According to DFT (PBEsol), triclinic AgMnO<sub>2</sub> (P-1) has a shear modulus (Hill average) of 35.00 GPa, a Young's modulus (Hill average) of 95.73 GPa, a largest spin moment on one atom of 3.436 μB, a Poisson's ratio (Hill average) of 0.367, a longitudinal speed of sound in a polycrystal of 4.992 km/s and a transverse speed of sound in a polycrystal of 2.286 km/s. At the hybrid DFT (HSE06) level, orthorhombic Cs<sub>2</sub>AuBi (Cmcm) shows a lattice constant a of 11.95 Å, a lattice constant b of 8.109 Å, a lattice constant c of 7.493 Å, a density of 6.148 g/cm³ and a mean distance to the nearest neighbour of 3.238 Å. According to r2SCAN+D3(BJ), monoclinic Zr<sub>2</sub>VS<sub>4</sub>Te<sub>2</sub> (Cm) has a volume of 24.8 Å³/atom. At the WC level, In3Al4AsBi6 (R3m) (remark: doubtful: it includes the strain energy of another functional's geometry) shows an energy of formation of 0.06 eV/atom. According to DFT (PBEsol), Ta7Co6 (R-3m) (+1% uniaxial strain along [0001]) has a density of states within about 0.4 eV of the Fermi level of 1.073 states/eV per atom, an energy relative to the unstrained cell of 1.484 meV/atom and a uniaxial stress, positive in tension of 3.375 GPa. According to rev-vdW-DF2, tetragonal tin monoxide (I4/m) ((100) in-plane biaxial strain of +2.4%, no out-of-plane cell relaxation) has a computed smallest direct gap of 1.674 eV. Experiment gives unstrained SnO (P4/nmm) a smallest direct gap of 2.27 eV. According to PBEsol+SOC, YbFe2Ge2 (I4/mmm) (spins alternating (001) planes) (remark: 4f moments left out) has a largest spin moment on one atom of 1.739 μB and a largest orbital moment on one atom, in size of 0.056 μB. At the DFT (PBEsol) level, Cu2ZnSnS3Se (Cc) (+1% biaxial strain in the (001) plane) shows a volume of 20.5 Å³/atom. At the DFT (r2SCAN) level, trigonal YZn<sub>2</sub>O<sub>6</sub> (P-31m) shows an energy of formation of -1.13 eV/atom. According to TPSSh, Rb2Al2Se3S (Pm) has an onset of strong absorption (10 per μm) of 4.905 eV, a reflectance at 589 nm of 11.28 %, a refractive index at 589 nm of 2.011, an extinction coefficient at 589 nm of 0.000, a refractive index at 193 nm of 2.658 and an extinction coefficient at 193 nm of 1.244. At the hybrid DFT (HSE06) level, BaCaPH (P63mc) shows a mean electron mass of 1.03 m_e. According to SCAN, monoclinic Ti<sub>2</sub>TaMoGeSi (Pm) (+3.6% [001]/[010] shear strain) has a density of states within about 0.4 eV of the Fermi level of 0.649 states/eV per atom. According to DFT (r2SCAN), tetragonal Bi<sub>2</sub>OS<sub>2</sub> (P4/nmm) has a hole mass (harmonic mean over directions) of 0.178 m_e. At the PET-OMat-S+D3(BJ) (machine-learned potential) level, rhombohedral ZrTiSe<sub>2</sub>H<sub>2</sub>Br<sub>2</sub> (R3m) (biaxially strained by -1.5% in the (0001) plane) shows an energy relative to the unstrained cell of 5.051 meV/atom and a mean in-plane stress, positive in tension of -3.192 GPa. At the DFT (PBEsol) level, TiNbSb (I4/mmm) (remark: without LO-TO splitting) shows a top optical phonon of 263 cm-1. At the DFT (PBEsol) level, monoclinic Sr<sub>2</sub>Ag<sub>2</sub>Bi<sub>2</sub>Se<sub>3</sub>S<sub>3</sub> (Pm) shows a volume of 25.2 Å³/atom. According to PET-OMat-S (machine-learned potential), tetragonal NbCo<sub>2</sub>Al (P4/mmm) has a shear modulus (Hill average) of 83.58 GPa, a Young's modulus (Hill average) of 218.0 GPa, an elastic constant C11 of 283.5 GPa, an elastic constant C12 of 130.0 GPa, an elastic constant C13 of 142.5 GPa and an elastic constant C33 of 271.0 GPa. At the r2SCAN+SOC level, tetragonal FeAlSn (I4mm) (at the lattice parameters of FeAlGe) shows a net moment of 0.33 μB/atom. According to HSE06+D3, orthorhombic C<sub>2</sub>Cl<sub>2</sub>FNS (P2<sub>1</sub>2<sub>1</sub>2<sub>1</sub>) (biaxially strained by +1.2% in the (001) plane) has a mean electron mass of 2.89 m_e. According to RPA@r2SCAN, orthorhombic Nb<sub>3</sub>Al<sub>4</sub> (Immm) has an energy of formation of -0.27 eV/atom. According to DFT (PBEsol), rhombohedral K<sub>4</sub>BeAsP (R3m) has an energy of formation of -0.38 eV/atom. According to B3LYP, chalcopyrite zinc tin phosphide (I-42d) has a computed band gap of 1.94 eV. As measured, it has a band gap of 1.45 eV (chalcopyrite). At the OFR2 level, ZrRhPdCu (Pmmm) shows an energy of formation of -0.63 eV/atom. At the DFT (r2SCAN) level, orthorhombic Cu<sub>3</sub>AsTe<sub>4</sub> (Pmn2<sub>1</sub>) (biaxially strained by -1.5% in the (001) plane) shows a density of states within about 0.4 eV of the Fermi level of 0.392 states/eV per atom, an energy relative to the unstrained cell of 4.563 meV/atom and a mean in-plane stress, positive in tension of -1.716 GPa.